{"formula": "tetragonal SrTiO3(001) with a TiO2 top layer, originally bare, after O-to-F substitution of 9.9 O per nm² at 2 F per replaced O", "case": "periodic surface cell, 1.21 nm² in area", "xc": "HSE06//r²SCAN+rVV10", "remark": "a rebuilt layer, which a real surface needn't reach; the slab may be too thin", "shift of the vacuum level from the unmodified surface (against the potential deep in the slab) [eV]": 0.93}
{"formula": "initially bare Si(111), with adatoms and rest atoms (2×2), after adsorbing 2.6 Cl per nm²", "case": "1.53 nm² cell", "xc": "HSE06//r²SCAN+rVV10", "remark": "a rebuilt layer, which a real surface needn't reach; r2SCAN+rVV10 missed its lab check on level shifts", "shift of the vacuum level from the unmodified surface (against the potential deep in the slab) [eV]": 0.39}
{"formula": "Ge(110), with one H on each top Ge atom, after replacing 4.4 H per nm² by Cl", "case": "1.36 nm² cell", "xc": "rev-vdW-DF2//r²SCAN+rVV10", "remark": "r2SCAN+rVV10 missed its lab check on level shifts", "shift of the vacuum level from the unmodified surface (against the potential deep in the slab) [eV]": 1.11}
{"formula": "GeO2(110) (rutile, initially clean) following 1:2 O-to-Cl exchange of 0.9 O/nm²", "case": "periodic surface cell, 1.07 nm² in area", "xc": "HSE06//r²SCAN+rVV10", "remark": "sensitive to the slab's thickness", "shift of the vacuum level from the unmodified surface (against the potential deep in the slab) [eV]": 0.01}
{"formula": "GaN(10-10), with one NH2 on each top Ga and one H on each top N, after replacing 1.0 NH2 per nm² by Br", "case": "0.99 nm² cell", "xc": "r²SCAN+rVV10", "shift of the vacuum level from the unmodified surface (against the potential deep in the slab) [eV]": 0.44}
{"formula": "rearranged form of bare monoclinic ZrO2(001), after replacing 2.8 O per nm² by S", "case": "periodic surface cell, 1.07 nm² in area", "xc": "HSE06//r²SCAN+rVV10", "shift of the vacuum level from the unmodified surface (against the potential deep in the slab) [eV]": 0.52}